DFT results

formula & case & method & remark & result \\
\hline
half-monolayer (2×1) phase of O in triply coordinated sites on Mo(110) & C atom (bonded to H and 2 C; one of 5 alike) of intact adsorbed aniline, 0.89 nm⁻² coverage & r2SCAN ΔSCF on r2SCAN+rVV10 geometries & its lab check passed, but had no case like this & C 1s core-level binding energy relative to E_F (calibrated against one experimental peak) 284.43 eV \\
reaction CH3* → CH2* + H* on Si-terminated ZrSi2(021) (axes c < a < b) & - & rev-vdW-DF2 & - & breaking C-H bond distance at the TS 1.79 angstrom; abs(ν_imag) at the TS, rigid slab 892 cm⁻¹; net Bader charge of the adsorbate at the transition state -1.19 e; ZPE correction to E_a,fwd -0.16 eV \\
the first transition state in the aqueous cleavage of the Ge-Si bond of Ge(OSiH3)2(SiH3)-SiH3 (a cluster model of SiGe under its native oxide) by OH⁻ & 3 further explicit waters, etchant at 1 mol/L, associative path; at this point: Ge-O forms and H transfer & B3LYP-D4/C-PCM & - & distance between the central Ge and the leaving Si 2.396 angstrom; absolute value of the imaginary frequency 286 cm⁻¹; d(Ge–O) of the forming bond 2.426 angstrom; angle of the bond being formed to the leaving-group bond 80 deg \\
InGaZnO4 (amorphous, low density, 5.53 g/cm³) & O atom (bonded to 3 In and 1 Zn at 1.95 to 2.46 Å), non-defective cell, melt-quench realization 1 & r2SCAN with semicore states & such values missed their lab check; a learned potential made the glass & ¹⁷O quadrupole coupling constant (C_Q) 2.53 MHz \\
the gas-phase dissociative electron attachment e⁻ + SiCl3(OtBu) → SiCl3 + OtBu⁻ & - & ωB97M-V//ωB97X-D3(BJ) & not checked against measurements & thermodynamic threshold (T = 0 K) 3.36 eV \\
the gas-phase dissociation Ge(SiH3) → Ge + SiH3 & - & CCSD(T)//ωB97X-D3(BJ) & not checked against measurements; an atom's spin-orbit lowering may be too small & D_0 2.30 eV \\
reaction Rh(cod)(Cp)* + O* → Rh(cyclo[CH2CH2CHCHCH2CHCHCH])(Cp)* + OH* on Rh(111) & cod: 1,5-cyclooctadiene & rev-vdW-DF2 & this method missed its lab check; DFT didn't follow the whole path & ΔE‡ from the separately adsorbed reactants 1.38 eV \\
gaseous Ir(C5Me5)(C2H4) & name: (ethylene)(pentamethylcyclopentadienyl)iridium & ωB97M-V without VV10//ωB97X-D3(BJ) & not checked against measurements & rotationally averaged electronic polarisability in the static limit 26.2 Å³ \\
amorphous 1:3:2 indium-gallium-zinc oxide & O atom (bonded to 2 In and 2 Zn at 1.93 to 2.28 Å), non-defective cell, melt-quench realization 1 & r²SCAN & such values missed their lab check; a learned potential made the glass & ¹⁷O quadrupole coupling constant (C_Q) 2.75 MHz; quadrupolar asymmetry parameter η_Q 0.88 \\
amorphous gallium zinc oxide (Ga:Zn = 1:1 in atomic ratio) with interstitial oxygen & at a site where it rests at charge 0 as a peroxide ion, with O bonded to Ga at 1.98 Å, Zn at 2.15 Å, and O bonded to Ga at 1.92 Å, Zn at 1.98 Å, Zn at 2.15 Å, Fermi level at the conduction band minimum, against ½O2 & HSE06 & a learned potential made the glass; not checked against measurements, and a related check on crystals missed; a single hole may be bound too weakly; one site in one model & energy of formation for charge state -1 0.30 eV \\
surface reaction SiH2_ads → SiH_ads + H_ads on single-crystal Ru(10-15) & - & rev-vdW-DF2 & not checked against measurements & energy of reaction with all species adsorbed separately -0.93 eV \\
one Ni atom adsorbed on 2% biaxially tensile-strained free-standing pristine monolayer h-BN & adsorption configuration, supercell of 72 atoms excluding the adatom & r2SCAN+rVV10 & - & E_HOMO − E_vac (atom side) -4.16 eV; E_LUMO − E_vac (atom side) -2.61 eV \\
gaseous ZnMe2(SMe2) & name: (dimethyl sulfide)dimethylzinc & PBE0-D3(BJ)//ωB97X-D3(BJ) & not checked against measurements; the ion is at best metastable; a dipole-bound anion wouldn't show in this basis & AEA to a weakly bound anionic complex of fragments -0.03 eV \\
the reaction Ru(dmbd)(CO)3* → Ru(CO)3* + dmbd* on Al-terminated RuAl(100) & dmbd: 2,3-dimethylbutadiene & rev-vdW-DF2 & DFT didn't follow the whole path & breaking Ru-C bond distance at the TS 2.21 angstrom; abs(ν_imag) at the TS, rigid slab 98 cm⁻¹; net Bader charge of the adsorbate at the transition state -1.96 e; ZPE correction to E_a,fwd -0.05 eV \\
gaseous PCl2(NCO)⁺ & doublet, cation of: dichloro(isocyanato)phosphine & ωB97X-D3(BJ) & - & E_ZPE 0.499 eV; maximum harmonic vibrational wavenumber 2416 cm⁻¹ \\
the gas-phase ion-pair formation e⁻ + GeMe3(NHtBu) → GeMe2(NHtBu)⁺ + CH3⁻ + e⁻ & - & PBE0-D3(BJ)//ωB97X-D3(BJ) & not checked against measurements & thermodynamic threshold (T = 0 K) 8.92 eV \\